Calculated properties

orthorhombic PaIr2Ga [Pmma, orthorhombic]; DFT (r2SCAN); atomic volume 18.7 Å³ per atom
orthorhombic LiOsB [Fddd, orthorhombic]; DFT (r2SCAN); atomic volume 12.2 Å³ per atom
HgCoO2 [Fdd2]; r²SCAN+U; atomic volume 16.6 Å³ per atom
triclinic Be3H4ClF [P1, triclinic]; hybrid DFT (HSE06); atomic volume 12.0 Å³ per atom